Calculated properties

Formula  Space group  System  Theory  Remark  Result
Hf4Zr2CN5  C2/m, no. 12  neutral N monovacancy (VN) (site 3 of 3), supercell of 36 atoms  DFT-r2SCAN  -  DOS near E_F (about ±0.4 eV) 0.286 states/eV per atom
Ti2WMoC3  P1, no. 1  -  rev-vdW-DF2  -  DOS near E_F (about ±0.4 eV) 0.367 states/eV per atom
SrCaRuGa  Pm  -  HSE03  -  DOS near E_F (about ±0.4 eV) 0.591 states/eV per atom; formation energy referenced to the R3m phases of Sr2RuGa and Ca2RuGa 2.917 meV per atom
Sc2SeS  P63/mmc, no. 194  P replacing Se (PSe), 1 out of 8  DFT-HSE06  -  DOS near E_F (about ±0.4 eV) 0.279 states/eV per atom
LiMgPdSn-type CrFeCoGa  -  Ni replacing Cr (NiCr), 1 out of 8  DFT-PBEsol  -  DOS near E_F (about ±0.4 eV) 1.048 states/eV per atom; spin polarisation in the vicinity of the Fermi level 60.15 %; total magnetization of the cell 16 Bohr magnetons; maximum atom-resolved spin moment 1.391 Bohr magnetons
CaZrIr4Si4  P4/mmm, no. 123  Bi replacing Si (BiSi) (site 2 of 2), 1 out of 16  TM  -  DOS near E_F (about ±0.4 eV) 0.305 states/eV per atom
AgAl5  P4/mmm, no. 123  Ga replacing Al (GaAl) (site 1 of 3), 1 out of 20  r²SCAN-L  -  DOS near E_F (about ±0.4 eV) 0.365 states/eV per atom
Al2PAs  R-3m  neutral As vacancy, 32-atom cell  rMS-RPBEl  -  DOS near E_F (about ±0.4 eV) 0.213 states/eV per atom
W2Ir9Pt  P4/mmm  neutral Pt vacancy, 48-atom cell  DFT-HSE06  -  DOS near E_F (about ±0.4 eV) 0.443 states/eV per atom
Hf6TiC5N2  Cm, no. 8  neutral Hf monovacancy (VHf) (site 4 of 6), supercell of 42 atoms  r²SCAN+SOC  -  DOS near E_F (about ±0.4 eV) 0.235 states/eV per atom
MgSc3Pd12  P4/mmm, no. 123  neutral Pd monovacancy (VPd) (site 5 of 5), supercell of 32 atoms  r²SCAN+D3(BJ)  -  DOS near E_F (about ±0.4 eV) 0.645 states/eV per atom
Ti5Fe4Ga  P4/mmm, no. 123  -  DFT (LDA)  -  DOS near E_F (about ±0.4 eV) 0.724 states/eV per atom
Y3Ir2In4  P-6, no. 174  neutral Ir-on-Y antisite (IrY), supercell of 27 atoms  GAM  -  DOS near E_F (about ±0.4 eV) 0.575 states/eV per atom
Ni6AuIn3Sn2  Pmm2, no. 25  Ga replacing Sn (GaSn) (site 1 of 2), 1 out of 4  DFT-PBEsol  -  DOS near E_F (about ±0.4 eV) 0.639 states/eV per atom
ScRh2CoC  P4/mmm, no. 123  Ni replacing Co (NiCo), 1 out of 6  HISS  -  DOS near E_F (about ±0.4 eV) 0.185 states/eV per atom
Ti6O  P-31c, no. 163  -  SOGGA  -  DOS near E_F (about ±0.4 eV) 0.851 states/eV per atom
Sn5Ge6C  Cm, no. 8  neutral Sn-on-Ge antisite (SnGe) (site 5 of 6), supercell of 36 atoms  DFT-HSE06  -  DOS near E_F (about ±0.4 eV) 0.077 states/eV per atom
TiNi3Zn2  P-3m1, no. 164  Co replacing Ni (CoNi) (next to 1 Ti and 7 Zn), 4.17% Co-doped  HSE03  -  DOS near E_F (about ±0.4 eV) 0.552 states/eV per atom
SnGe3  Cmcm, no. 63  -  DFT-PBEsol  -  DOS near E_F (about ±0.4 eV) 0.072 states/eV per atom
SrIr5Zn7  C2  neutral Ir vacancy (next to 4 Ir and 6 Zn), 26-atom cell  r²SCAN-L  -  DOS near E_F (about ±0.4 eV) 0.536 states/eV per atom
Au2Cu3  R-3m, no. 166  neutral Cu monovacancy (VCu), supercell of 35 atoms  DFT-r2SCAN  -  DOS near E_F (about ±0.4 eV) 0.280 states/eV per atom
LaY2Fe8Ni  R3m  -  DFT-PBEsol  doubtful: the average over energy may be far from the value at the Fermi level itself, and can even change the other way  DOS near E_F (about ±0.4 eV) 1.082 states/eV per atom
PdHF6  C2/m  neutral Pd interstitial, 32-atom cell  r²SCAN+D3(BJ)  -  DOS near E_F (about ±0.4 eV) 0.379 states/eV per atom
LaPdNiSb2  P4/nmm  neutral Sb-on-Pd antisite, 30-atom cell  DFT-r2SCAN  -  DOS near E_F (about ±0.4 eV) 0.409 states/eV per atom
LaScAl2  Fm-3m  neutral Al vacancy, 64-atom cell  rev-vdW-DF2  -  DOS near E_F (about ±0.4 eV) 0.575 states/eV per atom
MgLa2Zn3Ga4  C222, no. 21  Ge replacing Ga (GeGa) (site 2 of 3), 1 out of 12  r²SCAN+SOC  -  DOS near E_F (about ±0.4 eV) 0.304 states/eV per atom
Ti4GaC3  P63/mmc  Nb substituting for Ti (3-fold site), 3.12% Nb  HSE03  -  DOS near E_F (about ±0.4 eV) 0.210 states/eV per atom
MoRh2  Cmcm, no. 63  neutral Rh monovacancy (VRh) (next to 6 Mo and 6 Rh), supercell of 36 atoms  HSE12  -  DOS near E_F (about ±0.4 eV) 0.511 states/eV per atom
L12 TiRh3  -  Sb replacing Rh (SbRh), 1 out of 24  r²SCAN+SOC  -  DOS near E_F (about ±0.4 eV) 0.729 states/eV per atom
SrCuGe  P4/nmm, no. 129  -  DFT-r2SCAN  -  DOS near E_F (about ±0.4 eV) 0.486 states/eV per atom
InSn3Te4  P4/mmm  -  rev-vdW-DF2  -  DOS near E_F (about ±0.4 eV) 0.261 states/eV per atom
NbTe5  Cmcm, no. 63  Ta replacing Nb (TaNb), 1 out of 6  rVV10  -  DOS near E_F (about ±0.4 eV) 0.519 states/eV per atom